First-principles data

With HSE06, we obtain for VSn (space group P2_13, #198) (with the lattice vectors of VGe) a bulk modulus of 339 GPa. With MACE-MPA-0 (machine-learned potential), we obtain for HfNiSi2 (space group Cmcm, #63) a shear modulus (Hill average) of 51.55 GPa, a Young's modulus (Hill average) of 138.4 GPa, a Poisson's ratio (Hill average) of 0.342, a longitudinal speed of sound in a polycrystal of 5.071 km/s, a transverse speed of sound in a polycrystal of 2.482 km/s and an elastic Debye temperature of 340.0 K. With r2SCAN, we obtain for Ba2MnTeO6 (space group P4/mmm) a net magnetic moment of 0.41 μB/atom. Calculations on InAlPBi (space group P3m1, #156) with revTPSS yield a volume of 28.1 Å³/atom. With PBEsol, we obtain for Ba2HgSbBi (space group Cmc2_1, #36) (under biaxial strain of -1.5% in the (001) plane) an energy relative to the unstrained cell of 2.967 meV/atom and a mean in-plane stress, positive in tension of -0.834 GPa. Calculations on C14H24Pb2 (space group C2/m, #12) with HSE06+D3 yield a computed band gap of 5.47 eV. Calculations on Sc4S3 (space group Cmmm, #65) (under biaxial strain of -4.5% in the (001) plane) with rMS-RPBEl yield a density of states within about 0.2 eV of the Fermi level of 0.445 states/eV per atom. With MACE-MPA-0 (machine-learned potential), we obtain for Pt2NiAgAl6 (space group P3m1, #156) a lowest optical phonon at the zone centre (negative if imaginary) of 65.49 cm⁻¹. With SevenNet-0 (machine-learned potential), we obtain for MgSc2Fe (space group P4/mmm, #123) (under biaxial strain of +2% in the (001) plane) a lowest optical phonon at the zone centre (negative if imaginary) of -69.50 cm⁻¹. With MACE-MPA-0 (machine-learned potential), we obtain for MgHgZn2S4 (space group I-42m, #121) a formation energy of -0.78 eV/atom. Calculations on TiV3Mn4 (space group Pmmm, #47) with r2SCAN (remark: doubtful) yield a density of states within about 0.4 eV of the Fermi level of 0.412 states/eV per atom, a spin polarisation near the Fermi level of -40.68 % and a largest spin moment on one atom of 1.422 μB. Calculations on AgAuSnO2 (space group C2/c, #15) with B1WC yield a computed smallest direct gap of 1.791 eV.